Calculated properties

cubic SnTi$_{3}$ (space group #221), Au$_{\mathrm{Sn}}$ defect, site fraction 1/8
functional: SOGGA11
remark: doubtful: it includes the strain energy of another functional's geometry
substitution energy E$_{sub}$: 0.06 eV